r²SCAN run on Y2Ir4CuP3 (P-4m2), Te on the P site (Te_P) (4-fold site), site fraction 1/12 (remark: doubtful: the average over energy may be far from the value at the Fermi level itself, and can even change the other way) finished: electronic density of states near the Fermi level (within about 0.4 eV) = 0.332 states/eV per atom
DFT-LDA run on K2NiF4-type Ca2SiO4 (001) surface, d_slab = 17.4 Å (remark: doubtful: it includes the strain energy of another functional's geometry) finished: specific surface energy = 1.0 J m-2
r2SCAN+SOC run on La6AuGa (C2/m), Li substituting for Au, 1 in 4 finished: substitutional energy = 1.6 eV
HSE run on YSc2Te4 (001) surface (C2/m), d_slab = 6.4 Å (remark: doubtful: it includes the strain energy of another functional's geometry) finished: specific surface energy = 0.9 J m-2
DFT-LDA run on Pb2Sn2HgS5 (Cm), Cl substituting for S (site 5 of 5), 1 in 15 (remark: doubtful: it includes the strain energy of another functional's geometry) finished: substitutional energy = -0.1 eV
GGA-PBEsol run on rhombohedral LiNbO3 (R3c), Zr on the Li site (Zr_Li), site fraction 1/8 (remark: doubtful) finished: calculated width of the largest electronic gap close to EF = 3.066 eV; vs observed: undoped LiNbO3 (R3c): band gap = 4.0 eV (approximate)
MACE-MPA-0 (machine-learned potential) run on Sc3Ti2N4 (C2/m) finished: volume per atom = 12 A^3/atom
HSE run on Mo2Ru2CN (Pm), neutral Ru monovacancy (V_Ru) (next to 1 C and 2 N), 36-site supercell finished: electronic density of states near the Fermi level (within about 0.4 eV) = 0.421 states/eV per atom
r2SCAN+rVV10 run on Zr3Fe2Rh (101) surface (P4/mmm), d_slab = 12.0 Å finished: electronic density of states near the Fermi level (within about 0.2 eV) = 0.689 states/eV per atom, spin polarization near EF = 7.67 %, maximum local spin moment = 2.886 μB
PET-OMat-S (machine-learned potential) run on MgZn2S2Se (Imm2), (100) surface, 11.7 Å film finished: specific surface energy = 0.4 J m-2
DFT-LDA run on MnRu2As (Fm-3m) finished: total magnetic moment per atom = 1.0 μ_B/atom
HSEsol run on TiNbWRu (Pmmm) finished: electronic density of states near the Fermi level (within about 0.4 eV) = 0.492 states/eV per atom
HSE run on NbVO5 (Pnma), P on the O site (P_O) (site 4 of 4), site fraction 1/20 finished: length of lattice vector a = 11.89 Å, b = 5.560 Å, lattice parameter c = 6.966 Å, ⟨dNN⟩ at the dopant site = 2.259 Å, relative change in volume per atom = 0.916 %
r²SCAN run on Sc2Au2Zn3 (C2/m), neutral Zn self-interstitial (Zn_i), 28-site supercell finished: greatest distance moved by any host atom = 1.165 Å
r²SCAN run on WRh5 (P-62m), neutral W monovacancy (V_W), 36-site supercell finished: electronic density of states near the Fermi level (within about 0.4 eV) = 1.096 states/eV per atom
r2SCAN+rVV10 run on Fe3Co5 (R-3m), neutral B interstitial, 32-atom cell finished: electronic density of states near the Fermi level (within about 0.4 eV) = 0.611 states/eV per atom, spin polarization near EF = -55.52 %, total spin moment per cell = 70.11 μB, maximum local spin moment = 3.051 μB
MACE-MPA-0 (machine-learned potential) run on Mg2CdZnO4 (100) surface (I-42m), d_slab = 7.1 Å finished: specific surface energy = 2.1 J m-2
r²SCAN run on Ti2Nb4N3 (Cm), W on the Nb site (W_Nb) (site 3 of 3), site fraction 1/12 finished: substitutional energy = 1.0 eV
r2SCAN-L run on BaPt2AsSb (P21/m), (010) surface, 9.3 Å film (remark: doubtful: the cells may differ in a second way, such as a distortion that only some of them made, so their differences needn't come from the stated change) finished: workfunction = 3.6 eV
PBEsol+D3(BJ) run on clinopyroxene NaInGe2O6, S on the O site (S_O) (2-fold site), site fraction 1/24 (remark: doubtful: it includes the strain energy of another functional's geometry) finished: substitutional energy = 2.6 eV
HSE run on LaAu6 (C2/c), neutral antisite La on the Au sublattice (La_Au) (site 2 of 3), 28-site supercell finished: electronic density of states near the Fermi level (within about 0.4 eV) = 0.322 states/eV per atom
Stillinger-Weber (force field) run on Hg5Se2Te3 (I-4m2) finished: bulk modulus = 46 GPa
PET-OMat-S (machine-learned potential) run on Cr2Co5Ni (I4/mmm) finished: volume per atom = 11 A^3/atom
PET-OMAD-S (machine-learned potential) run on Cu2InGa5P4S4 (I-42m) finished: bulk modulus = 78 GPa